We ran r²SCAN on Pd7In (space group I4/mmm, #139) and found that its total magnetic moment per atom is 0.00 μB/atom.

When Sr3GeO5 (space group P4/ncc, #130) is calculated with r²SCAN, the total magnetic moment per atom is 0.00 μB/atom.

We ran r²SCAN on CuNiPdO4 (space group Imma, #74) and found that its total magnetic moment per atom is 0.14 μB/atom.

We ran GGA-PBEsol on Mg2Si (dimagnesium silicide) (space group Fm-3m, #225) and found that its total magnetic moment per atom is 0.00 μB/atom.

We ran r²SCAN on Sm3Pt8Ge3 (space group C2/m, #12) (remark: 4f moments left out) and found that its total magnetic moment per atom is 0.00 μB/atom.

When MgCd7O8 (space group Cm, #8) is calculated with HSE, the total magnetic moment per atom is 0.00 μB/atom.

We ran r²SCAN on Cr5Te4Se4 (space group C2/m, #12) and found that its total magnetic moment per atom is 1.10 μB/atom.

We ran HSEsol on GaAl31Si16Te16 (space group P2, #3) and found that its total magnetic moment per atom is 0.00 μB/atom.

We ran r2SCAN+rVV10 on HgCdTe2 (space group R3m, #160) and found that its total magnetic moment per atom is 0.00 μB/atom.

We ran r²SCAN on Ca48Ge7MoO64 (space group Fm-3m) (remark: the magnetic order is undecided) and found that its total magnetic moment per atom is 0.02 μB/atom.

When CaZrGeO5 (space group P-1, #2) is calculated with HSEsol, the total magnetic moment per atom is 0.00 μB/atom.

We ran r²SCAN on Ti3VN2 (space group Cmcm, #63) and found that its total magnetic moment per atom is 0.00 μB/atom.

We ran r2SCAN+rVV10 on YbCu (space group Pnma, #62) and found that its total magnetic moment per atom is 0.00 μB/atom.

When Pb3SnTe4 (space group R-3m, #166) is calculated with HSE06+D3, the total magnetic moment per atom is 0.00 μB/atom.

We ran r²SCAN on CrPd5PtTe2 (space group I4mm, #107) and found that its total magnetic moment per atom is 0.00 μB/atom.

We ran r²SCAN on Zn2Ge2SbP3 (space group C2, #5) and found that its total magnetic moment per atom is 0.00 μB/atom.